Q: What does HSE06 give for Sm on Na's site in Na2UF8 (I4/mmm) (remark: further charges may be stable; 4f levels left out)?
A: The trap level Et − Ev (2+/0) is 3.17 eV and the trap depth Ec − Et (2+/0) is 1.50 eV.

Task: estimate the r²SCAN with HSE06 band edges result for a carbon-on-nitrogen substitution in La3ONS2 (No. 12).
Answer: trap level Et − Ev (2+/1+) 0.77 eV, trap depth Ec − Et (2+/1+) 2.16 eV, trap level Et − Ev (1+/0) 1.13 eV, donor ionization energy (1+/0) 1.79 eV, acceptor ionization energy (0/1−) 1.85 eV and trap depth Ec − Et (0/1−) 1.08 eV